First-principles data

Compound, Space group, Method, Axial strain εa (%) at a volume strain of 1%, Axial strain εb (%) at a volume strain of 1%, Linear strain along c (%) per 1% increase in volume
distrontium diborate (Sr2B2O5), "P21/c, no. 14", r2SCAN, 0.30, 0.24, 0.44